Calculated properties

zircon-type ytterbium(III) phosphate
functional: r²SCAN
Vzz at the P nucleus: -0.86 ×10²¹ V/m²
P quadrupolar asymmetry parameter ηQ: 0.11
Vzz at the O nucleus: 9.07 ×10²¹ V/m²
O quadrupolar asymmetry parameter ηQ: 0.18
O quadrupolar coupling constant CQ (absolute value): 5.62 MHz
position of the highest-frequency peak in the oxygen NQR spectrum: 1.67 MHz